Simulation summary

crystal	symmetry	system	method	remark	result
a-As2Se3	-	one NO molecule, at one cell's bottleneck, centred 1.83 Å from the nearest atom of the undisturbed glass, closest contact N to Se 2.56 Å, at the transition state	r²SCAN+rVV10	a learned potential made the glass; the search can miss sites where the gas takes an electron or reacts; a lower path may be missing	ω_harm of the guest (highest mode, fixed host) 1740 cm-1; 2nd largest harmonic wavenumber of the guest species with the host immobilized 340 cm-1; harmonic wavenumber ν̃ of the 3rd highest guest mode in a rigid glass matrix 210 cm-1; 4th highest harmonic frequency of the guest (host atoms fixed) 140 cm-1; 5th highest harmonic frequency of the guest (host atoms fixed) 80 cm-1
(CH3)2NNH2 adsorbed on Rh(111) precovered with 1.3 hfac per nm²	-	1.57 nm² cell, hfac: hexafluoroacetylacetonate	rev-vdW-DF2	-	Bader net charge Q_ads 0.39 e; change in work function due to adsorption -0.82 eV; ω_max of the adsorbate (harmonic) 3352 cm-1
boron ingress at the (100) face of iridium	-	1.7 B atoms/nm², from its most stable site up to 2.15 Å deep to that 2.15 to 4.3 Å deep	rev-vdW-DF2	not checked against measurements; the real surface reconstructs, unlike this one; a host atom moved far off its site; the saddle leads to a state with a displaced host atom; not the effective barrier, as the route passes a lower minimum that would trap the atom	ETS − EIS without zero-point energy 1.89 eV
ordered Hf0.5Zr0.5O2	No. 65	Li replacing Hf, with the pure elements as reservoirs	r²SCAN with HSE06 band edges	not checked against measurements	formation energy with the Fermi level at midgap 6.86 eV; stable charge state q at midgap EF -3 e
ZrSiO4	I41/amd	interstitial H next to interstitial H, charge 0, C2 symmetry, local vibrational mode: the 2nd highest of 2, mainly a rattling of the whole H2 molecule	PBEsol at r²SCAN's lattice	-	harm. freq. 1149 cm-1
polar Pca2₁ ZrO2 containing La on 6.25% of cation sites together with compensating O-site vacancies on 1.56% of O sites	-	(001) film at +2% biaxial strain, one quasi-random Zr30La2O63 cell, uniform polarization reversal through the tetragonal structure	r²SCAN+rVV10	-	saddle-point volume per cation site 35.68 Å^3; theoretical bandgap energy (at the transition state) 3.88 eV
VSi2	No. 180	randomly distributed Si vacancies, 5.8 per 100 lattice sites, or 9% of the Si sites, begun with parallel moments, atoms at rest, averaged over directions	PBEsol + Kubo-Greenwood	the host has few or slow carriers, so it may be off severalfold	spin-up residual resistivity (spin parallel to the initial moments) 330 μΩ cm; spin-resolved residual resistivity for spin opposite to the starting magnetization 330 μΩ cm
gas-phase reaction Ti(vinyl)(OMe)3 → Ti(OMe)3 + vinyl	-	-	PBE0-D3(BJ)	not checked against measurements	entropy change of the reaction at 298 K and 1 bar 183 J/(mol K)
single Bi adatom at a close-packed step of fcc Co(100)	-	-	RPBE	-	nearest-neighbor Co distance at the step foot 2.75 Å; Bader partial charge at the base of the step 0.08 e; Hirshfeld local magnetic moment magnitude at the bottom of the step 0.10 Bohr magnetons
(dimethylamino)silane on clean Au(111)	-	coverage 0.86 per nm², intact	vdW-DF2	the same calculation in r2SCAN+rVV10 missed its lab check; the real surface's reconstruction is left out	adsorption energy (negative if bound) -0.61 eV
monoclinic (P21/c) HfO2 with Y on 12.5% of the cation sites, Ge on 6.25% of the cation sites and compensating vacancies on 3.12% of the O sites	-	stress-free, one quasi-random Hf26Y4Ge2O62 cell	GGA-PBEsol	not checked against measurements	mean optical dielectric constant 4.79
surface step Al(CH3)3Cl* → Al(CH3)2Cl* + CH3* on aluminum/copper-terminated θ-CuAl2(101)	-	-	optB88-vdW//rev-vdW-DF2	the same calculation in rev-vdW-DF2 missed its lab check	reaction barrier measured from the adsorbed reactant 0.18 eV
sphalerite ZnTe	-	Sb replacing Zn, in its lowest form at each charge	HSE	not checked against measurements	relaxation volume of the defect with charge +1, electron chemical potential at the VBM 28.7 Å^3; relaxation volume (charge state +1, electron reservoir at the CBM) 46.2 Å^3; strain derivative of the defect formation energy, dE_f/dε, for biaxial tension in the (001) plane, q = +1, EF at the VBM -79 meV/%; ∂E_form/∂ε for [110] uniaxial loading with free lateral relaxation, tensile strain positive, charge +1, Fermi energy at the VBM -39 meV/%
a Ge dangling bond (backed by two Si and one Ge) near the interface of SiO2 on relaxed Si0.75Ge0.25(001)	-	0.9 Å into the Si0.75Ge0.25 from interface 1, total charge +1, reaction: Ge-H → bare Ge + H in a nearby bond	r²SCAN + harmonic transition-state theory	one path at one site in one model; the products have a lower arrangement; only H's modes are counted; no tunnelling; the same calculation in HSE06 missed its lab check	kinetic isotope effect on the reverse rate constant, kH/kD, at 125 °C 2.0; kinetic isotope effect on the reverse rate constant, kH/kD, at 400 °C 1.6
a-CaMgSi2O6	-	one He atom, at one cell's lowest site, centred 2.6 Å from the nearest atom of the undisturbed glass, closest contact He to O 2.65 Å, at rest	r²SCAN+rVV10	a learned potential made the glass	ω_harm of the guest (highest mode, fixed host) 240 cm-1; 2nd largest harmonic wavenumber of the guest species with the host immobilized 140 cm-1; harmonic wavenumber ν̃ of the 3rd highest guest mode in a rigid glass matrix 130 cm-1
bare (0001) surface of θ-TaN ending in an Ta layer	-	ordered monolayer of the carboxylic acid C11H5F17O2 (R-COOH → RCOO* + ½ H2, R = 1H,1H,2H,2H-perfluorodecyl), 2.69 molecules per nm², 1 per cell	rev-vdW-DF2	this kind of calculation missed its lab check; such changes were mostly too negative; a carboxylate has bent over, and binds through its carbon too	ΔΦ -1.04 eV
aqueous cleavage of the Si-O bond of SiF3-OAl(OH)3⁻ (a cluster model of a silicate of Al) by water	-	3 further explicit waters, in pure water, associative path	PBE0-D3(BJ)/SMD//B3LYP-D4	this method missed its lab check; the change with temperature is unreliable; the metal has fewer neighbors than in many solids, so may react far more easily than its film; the metal may hold too few waters; forms with a further bridge, which can be much lower, were left out	log10 of the Eyring rate constant per bond (s⁻¹) in pure water at 80 °C 3.5; log10 of the Eyring rate constant per bond (s⁻¹) in pure water at 160 °C 3.3
Al	No. 225	Ga solute substituting for Al at the 60° dislocation with Burgers vector 1/2⟨110⟩, Burgers vector 1/2⟨110⟩, line along ⟨110⟩, glide plane (111), one defect per 8.5 Å of line	GGA-PBEsol	-	nearest-neighbor distance of Ga in the bulk 2.85 Å; Löwdin partial charge of Ga in bulk material -0.24 e
pristine MgO(100)	-	recoil ejection of O from the surface, kick 50° from the outward normal at a random open azimuth to the O atom, which has 5 O-Mg bonds to the surface and is outermost, 1.41 nm² cell at 0 K	r²SCAN+rVV10 on r²SCAN geometries	not checked against measurements	unrelaxed binding energy of O (cost of removal as a neutral atom, all atoms fixed) 9.58 eV
oxygen ingress at the (10-11) face of ruthenium	-	the most weakly bound atom of an adsorbed layer of 15.1 O atoms/nm² (10 per cell), with the others left on the surface, from its most stable site up to 2.15 Å deep to that 2.15 to 4.3 Å deep	BEEF-vdW + harmonic transition-state theory on rescaled rev-vdW-DF2 geometries and vibrations	not checked against measurements	log₁₀(k/s⁻¹) at 200 °C -9.8; log₁₀(k/s⁻¹) at 300 °C -5.8; log₁₀(k/s⁻¹) at 400 °C -2.9
alpha-Al2O3	-	complex formed by Y replacing Al and C replacing Al, charge 0, spin 1/2, about C1 symmetry, nucleus: C with 3 O at 1.38 to 1.39 Å, part of the defect and with the most spin	r²SCAN on HSE06 geometries	in a test radical the isotropic part was over 25% off the all-electron value	isotropic ¹³C hyperfine coupling constant 449 MHz; dipolar part of the ¹³C hyperfine interaction, (A∥ − A_iso)/2 81.8 MHz
rupture of the Ga–O linkage in [Ga(OH)3-OSi(OH)3]⁻, a cluster model of gallium silicate, on reaction with HF2⁻ under aqueous conditions	-	3 further explicit waters, etchant at 1 mol/L, a path on which the metal first binds the new group	PBE0-D3(BJ)/SMD//B3LYP-D4	this method missed its lab check; the change with temperature is unreliable; continuum solvation is poor at so high a charge; the metal has fewer neighbors than in many solids, so may react far more easily than its film; the metal may hold too few waters; ωB97M-V's barriers on metals are below measured ones; forms with a further bridge, which can be much lower, were left out	log10 of the reaction rate per bond in 1/s from the Eyring equation at 80 °C with 1 M etchant 6.5
aminated monoclinic HfO2(001), with 3.8 bridging NH2 and 3.8 bridging OH per nm²	-	band of the bend of NH bonded to two Hf and Mo (the lower in wavenumber of 2 such; one mode per cell) at the reacting site after the step N-H* + MoO2Cl2 → N-MoO2Cl* + HCl, 1.1 nm² cell	GGA-PBEsol	not checked against measurements; the product may have lower forms; rough, from few k-points	infrared band strength per cell, summed over the two in-plane axes 450 km/mol
amorphous InGaO_x (In/Ga = 1/2)	-	O atom (bonded to 3 Ga; 3.04 Å from the defect) at an O vacancy (charge 0; the missing O was bonded to 1 In and 2 Ga; nearest metals Ga at 1.5 Å, In at 1.9 Å, Ga at 2.4 Å, In at 3.2 Å and Ga at 3.6 Å)	LAK on r²SCAN geometries	such values missed their lab check; a learned potential made the glass	nuclear quadrupole coupling constant C_Q of ¹⁷O 5.12 MHz
4H-SiC	P63mc	Sc on Si's site next to a vacancy of C, 4H polytype, charge -2, spin 1/2, on the hexagonal site of C and the quasi-cubic site of Si, about Cs symmetry, nucleus: Sc with 4 C at 2.18 to 2.95 Å, part of the defect and with the most spin	PBEsol on HSE06 geometries	transition-metal guests' couplings missed their lab check	a_iso(⁴⁵Sc) 9.18 MHz; anisotropic hyperfine constant b of ⁴⁵Sc (A∥ = a + 2b) 28.4 MHz
bixbyite Y2O3	-	complex formed by an Y monovacancy and Ge replacing Y, charge -2, on the Y site with 6 O at 2.28 Å and the Y site with 6 O at 2.25 to 2.33 Å, atom: O with 3 Y at 2.13 to 2.24 Å, 2.6 Å from the defect	r²SCAN ΔSCF	such values missed their lab check	ΔEB(O 1s) relative to the perfect crystal -1.24 eV; O 1s BE shift due to initial-state effects, relative to the perfect lattice -1.23 eV; core-hole screening component of the oxygen 1s XPS chemical shift vs. the defect-free crystal -0.01 eV
gaseous TeH(OMe)	-	name: hydrido(methoxo)tellurium	G0W0@ωB97X-D3(BJ)//ωB97X-D3(BJ)	not checked against measurements	ionization energy of occupied level 2, counted from the highest, degenerate levels grouped 10.6 eV; ionization energy of occupied level 3, counted from the highest, degenerate levels grouped 11.6 eV; ionization energy of occupied level 4, counted from the highest, degenerate levels grouped 12.6 eV; ionization energy of occupied level 5, counted from the highest, degenerate levels grouped 15.2 eV; ionization energy of occupied level 6, counted from the highest, degenerate levels grouped 15.7 eV; ionization energy of occupied level 7, counted from the highest, degenerate levels grouped 20.0 eV
H loss from SiHCl3* to form SiCl3* and H* on the Si-terminated (111) facet of C54-type TiSi2 already bearing 8.8 Br adatoms per nm²	-	1.36 nm² cell	rev-vdW-DF2	this method missed its lab check on clean surfaces' barriers; the layer has a lower arrangement that the search missed; the surface itself rearranges; the search may have missed a lower arrangement of the layer; may include a further rebuilding of the surface; the layer is metastable; the clean surface's value is doubtful	ETS(covered) − ETS(clean), both relative to the gas phase 1.64 eV
(110) silicon with HfO2 over an interlayer of SiO2	-	O atom (bonded to 3 Hf at 2.01 to 2.21 Å; 2.9 Å from the defect's centre; 2.9 Å into the amorphous HfO2 from the SiO2/HfO2 interface nearest the channel's upper face) at an O vacancy (charge 0; 3.5 Å into the amorphous HfO2 from the SiO2/HfO2 interface nearest the channel's upper face) in a stack	r²SCAN ΔSCF on HSE06 geometries	atoms' shifts narrowly missed their lab check; one small model of the interface; not converged with the cell's size	XPS binding-energy shift of O 1s from the same atom's defect-free value -0.16 eV
bare GaAs(110) surface	-	N atom (bonded to 2 C and Ta, and to Ga of the surface) of intact adsorbed Ta(NMe2)5, coverage 0.74 per nm²	r²SCAN ΔSCF on r²SCAN+rVV10 geometries	not checked against measurements	N 1s BE shift, ref. N bonded to 2 C and Ta in gaseous Ta(NMe2)5, averaged over 5 such atoms 0.27 eV; initial-state N 1s chemical shift relative to N bonded to 2 C and Ta in gaseous PDMAT, averaged over 5 such sites 1.82 eV; final-state contribution to the N 1s core-level shift vs. N bonded to 2 C and Ta in gas-phase Ta(NMe2)5, averaged over 5 such atoms -1.55 eV
F/a-SiO2 at 4.1 F atoms nm⁻²	-	C atom (bonded to 3 H and C; one of 8 alike) of intact adsorbed Hf(NEt2)4, coverage 0.69 per nm²	r²SCAN on r²SCAN+rVV10 geometries	one small patch, and a learned potential made the glass; the surface is metastable, as it has a lower form	atoms-in-molecules (AIM) charge on C in the ground state 0.01 e; final-state Bader charge of C, including the core-hole charge -1.13 e; adsorbate's uptake of Bader electrons in response to core ionisation (overstates the charge transfer) 0.05; initial-state C 1s CLS range over like atoms (max − min) 0.62 eV
shorted MIM capacitor with a wurtzite Al0.67Sc0.33N(0001) dielectric and Pt(111) electrodes	-	8 cation planes thick, ordered alloy with zigzag chains of the rarer cation, fcc Pt strained to fit the film, single domain, with 1/3 F added for each outermost cation at its top interface, polarized toward the top interface	RPBE on r²SCAN+rVV10 geometries	not checked against measurements; includes any change in the interface's reconstruction	energy change from the stoichiometric interface (relative to F2 at 0 K, uncorrected) -1.85 eV per F added